Computed values

Au4InSn2Sb in Pmm2 was studied in r²SCAN (remark: doubtful: the cell and its end members may not have kept one structure), where its formation energy referenced to the Pmm2 phases of Au4In3Sb and Au4Sn3Sb equals 3.344 meV/atom.